Calculated properties

r²SCAN+rVV10 gives a 5L MoSe2 stack with AbA BcB CaC BcB CaC stacking (anion positions in capital letters, lowest atomic plane first) (remark: not checked against measurements) a CBM at 0.56 of Γ→K vs. vacuum (top surface) of -4.162 eV, a CBM weight on layer 1 from the bottom of 16 %, a CBM weight on layer 2 from the bottom of 30 %, a CBM weight on layer 3 from the bottom of 26 %, a CBM weight on layer 4 from the bottom of 22 % and a CBM weight on layer 5 from the bottom of 6 %.